Simulation summary

Compound & Symmetry & Method & Result \\
\hline
V2Ir3Al & P4/mmm, no. 123 & r2SCAN meta-GGA & field gradient Vzz (V) 0.82 ×10²¹ V/m²; field gradient's asymmetry (V) 0.42; quadrupole coupling size (V) 1.03 MHz; highest NQR line (V) 0.216 MHz; field gradient Vzz (Al) -0.42 ×10²¹ V/m²; field gradient's asymmetry (Al) 0.06 \\
In2GaSn3 & C2/m, no. 12 & r2SCAN meta-GGA & interband ε2 (3 eV) 3.8; interband ε2 (5 eV) 3.4 \\
La(CN2)F & Cmcm, no. 63 & r2SCAN meta-GGA & mean electron mass 0.99 m_e \\
FeRuSb4 & P2/m, no. 10 & r2SCAN meta-GGA & electrons per atom (filled shells, Fe 3d) 7.0; band centre from the Fermi level (filled shells, Fe 3d) -1.99 eV; electrons per atom (filled shells, Ru 4d) 7.6; band centre from the Fermi level (filled shells, Ru 4d) -2.42 eV; electrons per atom (filled shells, Sb 5s) 1.7; band centre from the Fermi level (filled shells, Sb 5s) -9.47 eV \\
RhAsCl2 & P3m1 & r2SCAN+rVV10 & distance to the next valence band 0.04 eV \\
La3Ag3Ga8 & Immm & r2SCAN meta-GGA & nearest neighbours (Ga–Ga) 2.56 Å; nearest neighbours (Ag–Ga) 2.69 Å; nearest neighbours (La–Ga) 3.15 Å \\
Ta4Ir5Sb5 & I-4 & HSE06 hybrid DFT & calculated band gap 1.56 eV \\
Cs6Au3I2Br & C2/m, no. 12 & r2SCAN+rVV10 & quadrupole coupling size (Br) 8.34 MHz; highest NQR line (Br) 4.18 MHz \\
HfAu2Zn8 & Immm, no. 71 & r2SCAN meta-GGA & shear modulus 31.0 GPa; Young's modulus 83.8 GPa; Poisson ratio 0.35; density 10.4 g/cm³; hydrostatic bulk modulus 94.7 GPa; universal anisotropy index 2.5 \\
Rb2NiSnBr6 & Fm-3m, no. 225 & r2SCAN+U+rVV10 & electron density of states mass 5.1 m_e; effective density of conduction states at 300 K 2.9e+20 per cm³; distance to the next conduction band of its spin 0.00 eV; hole mass 0.50 m_e; hole density of states mass 1.1 m_e; effective density of valence states at 300 K 2.8e+19 per cm³ \\
C17H12FNO & P-1, no. 2 & r2SCAN+rVV10 & elastic constant (C24) 0.6 GPa; elastic constant (C25) -1.6 GPa; elastic constant (C26) 3.1 GPa; elastic constant (C34) -4.0 GPa; elastic constant (C35) -1.3 GPa; elastic constant (C36) 0.2 GPa \\
CaZrCo4P4 & P4/mmm, no. 123 & r2SCAN meta-GGA & field gradient Vzz (Ca) -0.72 ×10²¹ V/m²; field gradient's asymmetry (Ca) 0.00; quadrupole coupling size (Ca) 0.714 MHz; highest NQR line (Ca) 0.153 MHz; field gradient Vzz (Zr) -4.07 ×10²¹ V/m²; field gradient's asymmetry (Zr) 0.00 \\
Sr6Fe5O15 & P1, no. 1 & r2SCAN+U shifted to the HSE06 gap & calculated onset above band gap 0.06 eV; onset of direct absorption at 10 per μm 2.93 eV; direct absorption at 589 nm 5.6 per μm; efficiency of an ideal solar cell 0.5 μm thick by direct absorption 22.5 % \\
Li2CuAsO4 & Pmn2_1, no. 31 & r2SCAN meta-GGA & energy of formation -1.63 eV/atom \\
EuZr(BO3)2 & R-3, no. 148 & r2SCAN shifted to the HSE06 gap & calculated onset above band gap 0.01 eV; onset of direct absorption at 10 per μm 2.83 eV; direct absorption at 589 nm 0.00 per μm; efficiency of an ideal solar cell 0.5 μm thick by direct absorption 8.1 % \\
YAuIn5 & P4/mmm, no. 123 & r2SCAN meta-GGA & energy of formation -0.37 eV/atom \\